Computed values

Q: What does PBE give for intermetallic Mn3Cu3Sn2 (P-6m2, No. 187)?
A: The computed electronic band gap is 0.0 eV.

Task: estimate the PBE result for LAO (LaAlO3) (I4/mcm, No. 140) (under biaxial strain of +3% in the (001) plane, other dimensions fixed).
Answer: computed electronic band gap 3.7 eV
In the lab, unstrained LaAlO3 (perovskite) shows a band gap of 5.6 eV (d-state bandgap).